First-principles data

At the HSE06 hybrid DFT level, AuSnAs (P3m1) (remark: doubtful: it includes the strain energy of another functional's geometry) shows a formation energy of 0.03 eV/atom. At the PET-OMat-S (machine-learned potential) level, rhombohedral Fe₆ZrGe₄ (R3̄m) (remark: not the ground state) shows a softest optical mode frequency at q = 0 (negative if unstable) of 72.93 cm-1. At the r2SCAN meta-GGA level, monoclinic CoPt₂Si₃ (P2₁/m) shows a formation energy of -0.51 eV/atom. At the r2SCAN+rVV10 level, an In_Sn center in hexagonal SnSSe (P6₃mc) (1 of 8 replaced) shows an energy of substitution of 0.39 eV. At the HSE06 hybrid DFT level, Ca substituting for Sr in SrMg5 (P6/mmm) (1 in 12) shows a N(E) within ~0.4 eV of EF of 0.492 states/eV per atom. At the HSE06 hybrid DFT level, the (11-20) surface of HfZrC (P3m1) (6.5 Å film) shows a N(E) within ~0.2 eV of EF of 0.771 states/eV per atom. At the r2SCAN meta-GGA level, Ir3RhAl12 (Imm2) shows an atomic volume of 15.2 Å³ per atom. At the HSEsol level, a (010)-oriented orthorhombic ordered In₀.₅Al₀.₅N surface (Pna2₁) (6.6 Å thick layer) shows a calculated lowest direct band-gap energy E_dir of 2.403 eV. In the lab, In0.5Al0.5N (alloy, wurtzite, P63mc) shows an optical gap of 2.56 eV (film, sputtered on sapphire, degenerate n-type 10^20-10^21 cm-3, Burstein-Moss shifted).